Computed values

## RuNbO4 (010) (space group #65)
r²SCAN results
surface energy: 0.88 J/m²

## Zr2RhCu (100) (space group #225)
r²SCAN+rVV10 results
surface energy: 2.23 J/m²

## ScAlSi (space group P-62m), (11-21) surface
r²SCAN results
surface energy: 1.17 J/m²

## CaAg10Zn2 (131) (space group #69)
r²SCAN results
surface energy: 0.99 J/m²

## Ru2Ge3 (120) (space group #60)
r²SCAN results
remark: perhaps lowered by a distortion
surface energy: 1.90 J/m²

## HoIrSi3 (112) (space group #107)
r²SCAN results
surface energy: 1.40 J/m²

## NiZn4 (111) (space group #198), no spin
r²SCAN results
surface energy: 1.21 J/m²

## CsAu3Te3 (321) (space group #223)
r²SCAN+rVV10 results
surface energy: 0.33 J/m²

## Gd2(CN2)NBr (110) (space group #65)
r²SCAN results
surface energy: 0.85 J/m²

## HgTeSe2 (001) (space group #138)
r²SCAN+rVV10 results
remark: perhaps lowered by a distortion
surface energy: 0.17 J/m²

## HgZn3Te4 (230) (space group #31)
r²SCAN results
surface energy: 0.22 J/m²

## Rb3SbSe4 (210) (space group #62)
r²SCAN+rVV10 results
surface energy: 0.29 J/m²

## Na2Sr2Ag15 (10-14) (space group #166)
GGA-PBEsol results
surface energy: 0.86 J/m²

## CaBe2Ge2-type SrPd2Sb2 (201)
r²SCAN results
surface energy: 0.77 J/m²

## D023 Pd3In (001)
r²SCAN results
surface energy: 1.59 J/m²

## InSbTe (space group Pnma), (101) surface
r²SCAN+rVV10 results
surface energy: 0.53 J/m²

## Sc3NbP2 (010) (space group #26)
r²SCAN results
surface energy: 1.25 J/m²

## HgSn3SbAs (001) (space group #11)
r²SCAN+rVV10 results
surface energy: 0.48 J/m²

## Ca2Co12P7 (space group P-6), (12-31) surface
r²SCAN results
surface energy: 1.64 J/m²

## Mn2Fe5Al (01-12) (space group #166)
r²SCAN results
surface energy: 2.07 J/m²

## Mo4Ru (11-20) (space group #166)
r²SCAN results
surface energy: 2.82 J/m²

## Cd2B2O5 (10-1) (space group #2)
r²SCAN results
surface energy: 0.61 J/m²

## B2 NiSi (100) (space group #221), no spin
r²SCAN results
surface energy: 0.41 J/m²

## L10 FePd (201)
r²SCAN results
surface energy: 1.92 J/m²

## Sc2Si3 (space group Fdd2), (110) surface
r²SCAN results
surface energy: 1.10 J/m²

## MgMnTi2O6 (0001) (space group #146)
r²SCAN results
surface energy: 1.05 J/m²

## Ag2MoCl6 (10-17) (space group #148)
r²SCAN+rVV10 results
surface energy: 0.26 J/m²

## SrSnI4 (40-1) (space group #12)
r²SCAN results
surface energy: 0.10 J/m²

## Mg3TaIr4 (211) (space group #229)
r²SCAN results
surface energy: 2.45 J/m²

## Zr4CuP (space group P4/mcc), (111) surface
r²SCAN results
surface energy: 1.86 J/m²

## Sc3Ga5O12 (110) (space group #230)
r²SCAN results
surface energy: 1.85 J/m²

## Bi3InTe6 (space group R3m), (10-17) surface
r²SCAN+rVV10 results
remark: may be polar
surface energy: 0.47 J/m²